Calculations on ZnAl3As3I2 (space group C2221) with r2SCAN+rVV10 yield a net magnetic moment of 0.0 μB/atom.